A substitutional Mg impurity at the Si site (Mg_Si) in zinc blende GeSi (ordered configuration, charge state 0, spin S = 2/2, n_def = 1 × 10²⁰ cm⁻³) was studied in PBEsol (partly with r2SCAN force constants) + T-matrix and Boltzmann transport (remark: the same calculation in r2SCAN missed its lab check; leaves out scattering by the defect's spin or reorientation; the change in the bonds probably reaches beyond the atoms calculated; rough, as its electronic state depends on the k-points; the real, disordered material conducts heat much less well), where its phonon heat conductivity at a temperature of 200 K equals 50.7 W/m·K, its phonon heat conductivity at a temperature of 400 K equals 30.0 W/m·K and its phonon heat conductivity at a temperature of 600 K equals 22.4 W/m·K.

Within r2SCAN + T-matrix and Boltzmann transport, a B interstitial (B_i) in zinc blende AlP (defects of charge +1 at 1 × 10²⁰ cm⁻³, no scattering by free electrons or holes) (remark: this method missed its lab check on dopants that give free carriers; the defect's scattering is probably a little low) is found to have a phonon heat conductivity at a temperature of 200 K of 66.0 W/m·K, a phonon heat conductivity at a temperature of 400 K of 37.7 W/m·K and a phonon heat conductivity at a temperature of 600 K of 27.0 W/m·K.